Simulation summary

Q: What does transition-state theory on r2SCAN+rVV10 give for the reaction Si-O + H2O → Si-OH + H-O of one molecule with one Si-O bond in Zn2SiO4 glass (attack at Si with 4 O nearest neighbors, breaking a typical 1.65 Å bond to O, which has 1 Si and 2 Zn neighbors and bond angles of 117° and 134° with that bond) (remark: not checked against measurements; a learned potential made the glass; other bonds change too; may be several orders of magnitude too high; the search is unsure in glasses with a metal; the highest of 2 saddles; rough, as the saddle's unstable mode wasn't resolved; no tunnelling or back reaction)?
A: The lg r at 25 °C (reaction frequency r per bond in s⁻¹, gas uptake equilibrated at 1 bar) is -23.7.